First-principles data

crystal	symmetry	system	method	remark	result
Co3Pt2Al	P4/mmm	(110) surface, 7.6 Å film	MACE-MPA-0 (machine-learned potential)	-	surface energy 1.96 J/m2
Zr2ZnIn	P4/mmm	(110) surface, 4.3 Å film	r2SCAN+D3(BJ)	-	calculated band gap 0.00 eV
Y<sub>3</sub>Zn<sub>2</sub>Ag	#164	-	GGA-PBEsol	-	density of states within about 0.4 eV of the Fermi level 0.929 states/eV per atom; energy of mixing from YAg and YZn in the Pm-3m structure 6.488 meV/atom
B<sub>3</sub>PAsSb	#8	(010)-oriented surface, 8.5 Å film	SCAN	-	calculated smallest direct gap 0.986 eV
Y<sub>8</sub>RuCu<sub>2</sub>	-	thin film exposing the (110) face, about 10 Å thick (on the ordered crystal's own axes), with Lu for the outermost Y	HSE06	-	magnetic moment 0.16 μB/atom
Pd<sub>2</sub>AuZn	#225	(110)-oriented surface, 8.8 Å film	HSE06	-	density of states within about 0.2 eV of the Fermi level 0.190 states/eV per atom
Ca<sub>4</sub>Mn<sub>5</sub>CuNi<sub>2</sub>As<sub>8</sub>	#42	-	PET-OMat-S (machine-learned potential)	-	shear modulus (Hill average) 17.03 GPa; Young's modulus (Hill average) 47.23 GPa; highest zone-centre vibration of the computed cell 290.4 cm⁻¹; energy of mixing from Ca2Cu3NiAs4 and Ca2Mn3NiAs4 in the P-4m2 structure -10.48 meV/atom; Poisson's ratio (Hill average) 0.387; longitudinal speed of sound in a polycrystal 4.034 km/s
AuAlClBr3	-	I substituting for Br (site 2 of 3) in a sheet, 1 in 18	HSE06	-	calculated widest gap near the Fermi level 4.476 eV; calculated gap between filled and empty levels 4.476 eV
ordered Cd<sub>0.875</sub>Zn<sub>0.125</sub>Se<sub>0.625</sub>Te<sub>0.375</sub>	#156	bismuth on the selenium site (BiSe) (site 3 of 5), 1 in 15	optPBE-vdW	doubtful: it includes the strain energy of another functional's geometry	substitution energy 2.27 eV
LT-TiPtGe	-	-	HSE06	-	calculated widest gap near the Fermi level 1.634 eV; calculated gap between filled and empty levels 1.634 eV
ordered BaSe<sub>1.5</sub>S<sub>0.5</sub>	#1	nitrogen on the sulfur site (NS), 25% N	mBJ	-	net spin moment of the cell 1 μB; largest spin moment on one atom 0.555 μB
MoCo<sub>5</sub>	#189	(10-10)-oriented surface, 7.5 Å film	HSE06	doubtful: it includes the strain energy of another functional's geometry	surface energy 1.59 J/m2
Li<sub>2</sub>CuAs	#164	-	GGA-PBEsol	-	density of states within about 0.4 eV of the Fermi level 0.079 states/eV per atom
ZrCu2Sn	P63/mmc	neutral Sn vacancy, 32-atom cell, from the pure elements	HSE06	doubtful: it includes the strain energy of another functional's geometry	formation energy 2.50 eV
ZrTa2Al4	I4/mmm	(101) surface, 4.2 Å film	HSE06	-	work function 4.54 eV
Cd5ZnS3Se3	R3	neutral Cd vacancy (site 1 of 3), 24-atom cell	vdW-DF-cx	doubtful	net spin moment of the cell 0.468 μB; largest spin moment on one atom 0.119 μB
La<sub>2</sub>Pt<sub>3</sub>AgSn<sub>4</sub>	#115	neutral lanthanum vacancy (VLa), 30-atom cell, from the pure elements	GGA-PBEsol	-	formation energy 4.20 eV
NiTeO<sub>4</sub>	#74	(110)-oriented surface, 6.4 Å film	r²SCAN	not the ground state	magnetic moment 0.11 μB/atom
MgTi3O6	-	(11-20) film, about 8 Å thick (on the ordered crystal's own axes), with Se for the outermost O	r²SCAN	-	electron affinity 4.94 eV
RhNi<sub>3</sub>	#221	(111)-oriented surface, 6.2 Å film	r2SCAN+rVV10	-	magnetic moment 0.96 μB/atom
Zr<sub>2</sub>TaGe<sub>2</sub>	#127	(100)-oriented surface, 6.9 Å film	WC	doubtful: it includes the strain energy of another functional's geometry	surface energy 2.55 J/m2
Sc<sub>4</sub>ZrN<sub>5</sub>	#71	(010)-oriented surface, 8.9 Å film	r2SCAN+SOC	doubtful: it includes the strain energy of another functional's geometry	surface energy 1.45 J/m2
La<sub>2</sub>YNi<sub>2</sub>B<sub>2</sub>N<sub>3</sub>	#139	-	LDA	-	density of states within about 0.2 eV of the Fermi level 0.450 states/eV per atom
LiCa<sub>2</sub>TcH<sub>6</sub>	#225	molybdenum on the technetium site (MoTc), 1 in 4	AM05	-	net spin moment of the cell 0.999 μB; largest spin moment on one atom 0.666 μB
rhombohedral BaBiO3	R-3	As substituting for O, 1 in 18	PBEsol+D3	doubtful: it includes the strain energy of another functional's geometry	substitution energy 2.15 eV
Cu<sub>8</sub>Pt<sub>3</sub>	#12	-	r²SCAN	-	volume 12.7 Å³/atom
ZrNb<sub>3</sub>V<sub>8</sub>	#156	iron on the vanadium site (Fe<sub>V</sub>) (site 2 of 4), 1 in 24	r²SCAN	-	density of states within about 0.4 eV of the Fermi level 1.079 states/eV per atom
LaY<sub>3</sub>Ni<sub>8</sub>	#8	-	LDA	-	density of states within about 0.4 eV of the Fermi level 0.671 states/eV per atom
Zn3Ga2Se6	R3	In substituting for Zn, 1 in 9	r²SCAN	-	lattice constant a 6.926 Å; lattice constant c 19.59 Å; mean distance from the doped site to its 4 nearest neighbours 2.708 Å; change in volume per atom 2.569 %
4H-SiC	P63mc	Ag substituting for Si (site 1 of 2), 1 in 16	TPSS	doubtful	net spin moment of the cell 1.062 μB
Pt<sub>3</sub>Se<sub>4</sub>Te<sub>2</sub>	-	neutral selenium vacancy (VSe) (site 1 of 4) in a sheet, 27-atom cell, from the pure elements	LDA	doubtful: it includes the strain energy of another functional's geometry	formation energy 2.12 eV
MoIr	P4/mmm	(110) surface, 3.9 Å film	MACE-MPA-0 (machine-learned potential)	-	surface energy 2.90 J/m2